Computed values

Formula, Symmetry, Case, Functional, Remark, Result
HfTaIn4, P4/mmm, "(001) biaxial strain, ε = -1%", r2SCAN, -, lattice constant a 4.236 Å; lattice constant c 7.345 Å; density 10.31 g/cm³; mean distance to the nearest neighbour 2.911 Å; shortest distance from Ta to its first shell of neighbours 2.996 Å; longest distance from Ta to its first shell of neighbours 3.082 Å
ordered Zn1.5Cd0.5GaPN4, P1, -, PET-MAD-S 1.6 (machine-learned potential), without LO-TO splitting, highest zone-center phonon frequency 935 cm-1